Computed values

formula, symmetry, system, method, remark, result
amorphous SiO2 slab bearing 4.1 OH per square nanometer of surface, -, "band of the antisymmetric deformation of CH3 bonded to N (mixed with the umbrella of CH3 bonded to N; 8 modes per cell) at the reacting site before the step O-H* + O-Hf(C5H5)(NMe2)2* → (O)2Hf(C5H5)(NMe2)* + HNMe2 (earlier: HfCp(NMe2)3 binds at O-H and loses NMe2 as HNMe2), 1.5 nm² cell", PBEsol, "such values missed their lab check in r2SCAN+rVV10; one small patch, and a learned potential made the glass", intensity-weighted mean harmonic frequency 1415 cm⁻¹
"β-Si3N4(0001) (NH2: 6.0 nm⁻², NH: 6.0 nm⁻²)", -, "band of the antisymmetric Mo-F stretch of F bonded to Mo (2 modes per cell) at the reacting site after the step N-MoF5* + N2H4 → N-MoF4(NHNH2)* + HF (earlier: MoF6 binds at N-H and loses F as HF; one surface proton had also moved), 1.5 nm² cell", r²SCAN+rVV10, "such values missed their lab check in r2SCAN+rVV10; the product may have lower forms; less sure, as it couples to atoms that were held", intensity-weighted mean harmonic frequency 498 cm⁻¹; harmonic frequency ω of the deuterated analog (D for H) 489 cm⁻¹
rutile TiO2, P42/mnm, "vacancy of O next to interstitial H, charge +1, C2v symmetry, local vibrational mode: the 2nd highest of 2", HSE06 at r²SCAN's lattice, the perfect host has unstable modes in r2SCAN; the H fills the vacancy, "ω_harm (78-site cell, 1 k-point) 1010 cm⁻¹"
(10-10) surface of AlN with one NH2 group bonded to each outermost aluminum and one hydrogen atom to each outermost nitrogen, -, "band of the N-C stretch of CH2 bonded to C and N (mixed with the N-C stretch of CH3 bonded to N; skeletal bend at Hf bonded to five N; one mode per cell) at the reacting site after the step N-H* + Hf(NEtMe)4 → N-Hf(NEtMe)3* + HNEtMe, 0.9 nm² cell", PBEsol, the product may have lower forms, wave number (harmonic) 1165 cm⁻¹
ZB InP, -, "complex formed by a Si substitutional on In and a P-on-In antisite defect, charge +1, Cs symmetry, local vibrational mode: the 3rd highest of 10 found about its light atoms", PBEsol at r²SCAN's lattice, "the defect has a further local mode, which wasn't calculated; further local modes may be missing", "ω_harm (64-site cell, 1 k-point) 388 cm⁻¹"
bare Ru(0001), -, "gain peak (mostly the symmetric C-H stretch of CH3 bonded to N) in the infrared difference spectrum (after less before, reacting groups only, field normal to the surface, 20 cm-1 line width) of the step Hf(NMe2)4 → Hf(NMe2)3* + NMe2*, 1.0 nm² cell", r²SCAN+rVV10, such values missed their lab check in r2SCAN+rVV10; the product may have lower forms, wave number (harmonic) 2911 cm⁻¹
(-111) facet of monoclinic HfO2 hydroxylated to 2.3 terminal and 2.3 bridging OH sites per nm², -, "band of the bend of OH bonded to two Hf (the highest in wavenumber of 4 such; one mode per cell) at the reacting site before the step (O)2HfCl2* + H2O → (O)2HfCl(OH)* + HCl (earlier: HfCl4 binds at O-H and loses Cl as HCl, then the grafted group loses Cl as HCl to another O-H), 1.3 nm² cell", PBEsol, such values missed their lab check in r2SCAN+rVV10, wave number (harmonic) 1121 cm⁻¹
4H-SiC, P63mc, "Si on C's site next to interstitial H, 4H polytype, charge +1, Cs symmetry, local vibrational mode: the 2nd highest of 3", PBEsol at r²SCAN's lattice, -, wave number within the harmonic approximation 1101 cm⁻¹
otherwise H-covered Si(001)-2×1, -, "band of the symmetric Si-H stretch of SiH3 bonded to Si (one mode per cell) at the reacting site after the step Si2H6(g) → Si2H5* + H* (at the two atoms of one dimer (bare Si and bare Ge)), 2.4 nm² cell", PBEsol, the product may have lower forms, wave number (harmonic) 2117 cm⁻¹
GaN(0001) covered by 3/4 ML NH2 + 1/4 ML NH3 at Ga atop sites, -, "band of the antisymmetric N-H stretch of weakly hydrogen-bonded NH2 bonded to Ga (the higher in wavenumber of 2 such; 3 modes per cell), 1.0 nm² cell", PBEsol, the slab has an unscreened polarization field, intensity-weighted mean harmonic frequency 3447 cm⁻¹
bixbyite In2O3, "Ia-3, No. 206", "complex formed by a C substitutional on O and an Al substitutional on In, charge +4, C1 symmetry, local vibrational mode: the highest of 7 found about its light atoms, mainly a stretch of O-C", r2SCAN, "its lab check passed, but had no case like this; further local modes may be missing", wave number within the harmonic approximation 1403 cm⁻¹; harmonic wavenumber ν̃ with the defect's carbon-12 atom replaced by carbon-13 1370 cm⁻¹; harmonic frequency ω with an O atom 1.28 Å away from the defect's C labeled as ¹⁸O instead of ¹⁶O 1374 cm⁻¹
gaseous CBr2I⁺, -, "singlet, cation of: dibromoiodomethyl radical", ωB97X-D3(BJ), -, mode 1 harmonic frequency (6 modes sorted low to high) 151 cm⁻¹; mode 2 harmonic frequency (6 modes sorted low to high) 166 cm⁻¹; mode 3 harmonic frequency (6 modes sorted low to high) 302 cm⁻¹; mode 4 harmonic frequency (6 modes sorted low to high) 412 cm⁻¹; mode 5 harmonic frequency (6 modes sorted low to high) 880 cm⁻¹; mode 6 harmonic frequency (6 modes sorted low to high) 914 cm⁻¹
corundum (Al2O3), -, "N at an interstitial site, charge -1, C1 symmetry, local vibrational mode: the highest of 2, mainly a stretch of O-N", r2SCAN, "its lab check passed, but had no case like this", wave number within the harmonic approximation 1033 cm⁻¹; ν̃_harm (¹⁴N → ¹⁵N at the defect's N) 1020 cm⁻¹; harmonic frequency ω with an O atom 1.49 Å away from the defect's N labeled as ¹⁸O instead of ¹⁶O 1004 cm⁻¹
InGaZnO4, P2/m, "interstitial H, Ga and Zn ordered in rows, charge +1, C1 but nearly Cs symmetry, local vibrational mode: the 3rd highest of 3, a bend or wag of H across its bond to O", PBEsol at r²SCAN's lattice, may lie within the host's longitudinal optical band, wave number within the harmonic approximation 712 cm⁻¹